With r2SCAN+rVV10, we obtain for the reaction InCH3(g) + H* → InH(CH3)* (insertion in a surface bond) at a surface N atom on AlN(000-1) covered with H (top layer 75% H-covered, surface cell of 1.00 nm²) (remark: charges from the smooth valence density) an AIM charge of the reacting N atom in the transition structure of -2.21 e, an AIM charge of the reacting H atom in the transition structure of -0.07 e and an AIM charge of the reacting In atom in the transition structure of 0.93 e.
Calculations on the reaction N-H* + GeH4 → N-GeH3* + H2 (first ligand exchange) on β-Si3N4(0001) slab with 6.0 NH2 and 6.0 NH surface sites per nm² (1.50 nm² supercell) with r2SCAN+rVV10 (remark: charges from the smooth valence density) yield an AIM charge of the reacting N atom in the transition structure of -1.68 e and an AIM charge of the reacting Ge atom in the transition structure of 1.48 e.